{"formula": "alpha-germanium", "case": "Sn-vacancy complex, overall spin moment 1 μB when the defect charge is -1, 0 μB when it is -2", "xc": "hybrid DFT (HSE06)", "remark": "it has rearranged away from the named sites; depends on the cell's size; such values missed their lab check", "Franck–Condon relaxation energy in charge state -1 after a vertical transition from charge state -2 [eV]": 0.02, "Huang–Rhys S of the final charge state -1 after a vertical transition at the geometry of charge state -2": 1.2, "ħω_eff, charge state q = -1, along the -1/-2 configuration coordinate [meV]": 17, "Franck–Condon relaxation energy in charge state -2 after a vertical transition from charge state -1 [eV]": 0.02, "Huang–Rhys S of the final charge state -2 after a vertical transition at the geometry of charge state -1": 1.3, "ħω_eff, charge state q = -2, along the -1/-2 configuration coordinate [meV]": 18}